DFT results

Calculations on hexagonal zinc telluride(11-20) surface [P6_3mc, No. 186] (thickness t = 6.4 Å) with PBEsol yield a γ_surf of 0.31 J m⁻². When ZnTe (F-43m) is measured, the surface energy is 0.56 J/m² ((110) face, fracture energy, fracture experiments).